crystal  symmetry  case  functional  result
AlRh3  I4/mmm  (1 0 0) surface plane, 5.7 Å thick layer  r²SCAN  mean nearest-neighbour distance 2.611 Å; slab thickness d between the centres of the outermost atoms 3.755 Å; smallest interatomic separation 2.592 Å
B5PAs2Sb2  Imm2  (010) surface, 5.2 Å film  r²SCAN  mean nearest-neighbour distance 2.033 Å; slab thickness d between the centres of the outermost atoms 3.944 Å; smallest interatomic separation 1.688 Å
PtAu3  P4/mmm  (110) surface, 6.1 Å film  r²SCAN  mean nearest-neighbour distance 2.807 Å; slab thickness d between the centres of the outermost atoms 4.173 Å; smallest interatomic separation 2.750 Å
PSiTa  -  (100) thin film, approximately 8 Å thick, indexed in the ordered unit cell, with Nb on the outermost Ta sites  PBEsol  mean nearest-neighbour distance 2.492 Å; thickness d from the bottommost to the topmost atom 6.973 Å; shortest interatomic distance between a substituted site and the remainder of the film 2.494 Å
AuBi4Pd  P21/c  (0 1 0) surface plane, 10.2 Å thick layer  r²SCAN  mean nearest-neighbour distance 2.745 Å; slab thickness d between the centres of the outermost atoms 8.204 Å; smallest interatomic separation 2.714 Å
BLiMgN2  I-4m2  (1 0 0) surface plane, 3.8 Å thick layer  HSE06  mean nearest-neighbour distance 1.589 Å; slab thickness d between the centres of the outermost atoms 2.071 Å; smallest interatomic separation 1.320 Å
Au2Zn3  P-3m1  (10-10) surface plane, 11.1 Å thick layer  r²SCAN  mean nearest-neighbour distance 2.554 Å; slab thickness d between the centres of the outermost atoms 9.688 Å; smallest interatomic separation 2.521 Å
Cl4K2Ni  I4/mmm  (0 0 1) surface plane, 15.0 Å thick layer  r²SCAN  mean nearest-neighbour distance 2.623 Å; slab thickness d between the centres of the outermost atoms 12.52 Å; smallest interatomic separation 2.387 Å